Calculated properties

With ωB97M(2)//PBE0-D3(BJ), we obtain for the gas-phase reaction TeMe(OtBu) → TeMe + OtBu (remark: not checked against measurements; spin-orbit coupling is treated only roughly) a bond dissociation enthalpy at 298 K of 224.7 kJ/mol.

Calculations on the gas-phase reaction Cu(nacnac)(py) → Cu(nacnac) + pyridine (nacnac: N,N'-dimethyl-2,4-pentanediiminato, py: pyridine) with PBE0-D3(BJ) (remark: this method missed its lab check) yield a bond dissociation enthalpy at 298 K of 93.6 kJ/mol and a reaction entropy at 298 K and 1 bar of 159 J/(mol K).